Simulation summary

- Br3F [Cmc21]: optPBE-vdW directionally averaged hole effective mass (harmonic mean) 2.608 mₑ
- LaMn2SiN [Cmcm, #63]: PET-OMat-S (machine-learned potential) (remark: without LO-TO splitting) ω_max(Γ) 608 cm⁻¹
- Rb2CuNiCl6 [P-3m1, #164]: r2SCAN volume 24.8 A^3/atom
- AgCu4NiSn2 [Pm, #6], -1% biaxial strain in the (010) plane: SevenNet-0 (machine-learned potential) strain energy 0.968 meV atom⁻¹, average in-plane normal stress (+ tensile, − compressive) -1.037 GPa
- InGa3N3Sb [Cm, #8], +2.4% biaxial strain in the (001) plane: PBEsol volume 18.9 A^3/atom
- V9Nb2 [C2/m, #12], at 3 GPa: PBEsol volume 13.6 A^3/atom
- Cd5S4Se [R3m, #160], -0.5% biaxial strain in the (0001) plane: r2SCAN average electron effective mass 0.14 mₑ
- MgIn2GeN4 [Pmm2, #25]: LDA (remark: doubtful: it includes the strain energy of another functional's geometry) E_f -0.41 eV atom⁻¹
- Hg2ZnSe2Te [I-4m2, #119]: SevenNet-0 (machine-learned potential) second-order elastic constant C44 14.29 GPa, Poisson's ratio ν_H in the Hill approximation 0.376, isotropic aggregate V_P 2.878 km s⁻¹, polycrystalline shear wave velocity 1.282 km s⁻¹, elastic-constant Debye temperature T_D 138.4 K
- HfWNbC3 [P3m1, #156]: PBEsol volume 11.1 A^3/atom
- MgLaNi2Sn2 [P-3m1, #164]: HSE06 electronic DOS in a window of about ±0.2 eV centered on the Fermi energy 0.444 states/eV per atom
- CdSe [P6_3/mmc, #194]: PBEsol+SOC electronic DOS in a window of about ±0.2 eV centered on the Fermi energy 0.051 states/eV per atom
- MnRhCoAl [F-43m, #216]: PBEsol bulk modulus B 211 GPa
- Hf2CoGe [P21/m]: PBEsol E_f -0.62 eV atom⁻¹
- Ti2TaAl [P4/mmm]: PBEsol second-order elastic constant C13 101.0 GPa, second-order elastic constant C33 188.1 GPa, second-order elastic constant C44 86.63 GPa, Poisson's ratio ν_H in the Hill approximation 0.320
- CuSiF6 [P-1, #2]: WC (remark: doubtful: it includes the strain energy of another functional's geometry) E_f -2.45 eV atom⁻¹
- Sr2MgGa3 [Cm]: GAM (remark: doubtful: it includes the strain energy of another functional's geometry) E_f -0.15 eV atom⁻¹
- Sc2V2SiGe [I4mm, #107]: PET-OMat-S (machine-learned potential) isotropic shear modulus μ (Hill approximation) 50.10 GPa, Young's modulus E in the Hill approximation 130.7 GPa, second-order elastic constant C11 137.9 GPa, second-order elastic constant C12 115.3 GPa, second-order elastic constant C13 70.43 GPa, second-order elastic constant C33 217.3 GPa
- CaZrIrAl [F-43m, #216]: PBEsol (remark: doubtful) average high-frequency dielectric constant 22.78, mean long-wavelength refractive index 4.772
- Ba2RuHgN [P4/mmm, #123]: HSE06 electronic DOS in a window of about ±0.2 eV centered on the Fermi energy 0.486 states/eV per atom
- MgZn3S2Te2 [R3m, #160]: PET-MAD-S 1.6 (machine-learned potential) volume 24.9 A^3/atom
- C16H24Cl2N2O4 [P-1, #2], +2% biaxial strain in the (001) plane: r²SCAN+D3(BJ) calculated VBM–CBM gap 1.84 eV
- Mo2RuNiSi2 [R3m, #160]: SOGGA11 magnetization M 0.00 μB/atom
- GaAl2Bi3 [P3m1, #156]: optPBE-vdW volume 33.7 A^3/atom
- C2H6N10O2 [P-1, #2]: HSEsol (remark: doubtful) directionally averaged hole effective mass (harmonic mean) 3.943 mₑ
- Sr2HfPtO6 [Fm-3m, #225]: mTASK (remark: doubtful) average electron effective mass 0.42 mₑ
- Sr2HfSe4 [P2_1/m, #11], on the lattice of Ba2HfSe4: HSE06 nearest-neighbor distance averaged over all atoms 2.701 Å, average distance from the Sr site to the atoms in its nearest-neighbour shell 3.407 Å
- Sc4CoAg2Ga [R-3m, #166]: PET-OMat-S (machine-learned potential) volume 18.7 A^3/atom
- Cs2NaRhF6 [Fm-3m, #225]: r2SCAN volume 16.6 A^3/atom
- Zn3Sn3Se2Te4 [C2/m]: PBEsol D_calc 6.714 g/cc, nearest-neighbor distance averaged over all atoms 2.815 Å, unit cell dimension a 18.05 Å, b lattice parameter 4.141 Å, unit cell dimension c 8.332 Å, angle between the a and c axes of the conventional cell 104.2 deg
- hexagonal WSi2, -1.6% uniaxial strain along [1-100]: r2SCAN unit cell dimension a 4.528 Å, unit cell dimension c 6.645 Å, D_calc 10.05 g/cc, nearest-neighbor distance averaged over all atoms 2.565 Å, minimum distance from W to its nearest neighbors 2.575 Å, longest W–X distance (X = first-shell neighbor) 2.662 Å [experiment: unstrained WSi2 (CrSi2 type (C40), P6222): density = 10.12 g/cm³ (X-ray density); unstrained WSi2 (hexagonal, P6222): a = 4.614, c = 6.414 Å]
- Hf2TaNiSi4 [Pmm2]: LDA electronic DOS in a window of about ±0.2 eV centered on the Fermi energy 0.515 states/eV per atom